Computed values

formula & system & functional & remark & s contribution to the local spin moment in the PAW sphere [electrons] & α minus β p-electron population in the atom's PAW sphere [electrons] \\
\hline
amorphous InGaZnO4 with a low mass density of 5.24 g cm⁻³ & O atom (neighbours Ga at 1.80 Å (which has 3 O), Zn at 1.97 Å (4 O), Zn at 2.00 Å (4 O); 2.63 Å from the defect) at an O vacancy (charge +1; the missing O was bonded to 2 Ga and 1 Zn; nearest metals Ga at 1.8 Å, Ga at 1.8 Å, Zn at 2.2 Å, Ga at 3.2 Å and In at 3.4 Å) & LAK on r²SCAN geometries & a learned potential made the glass; this form is never the stable one in HSE06 & 0.006 & 0.060 \\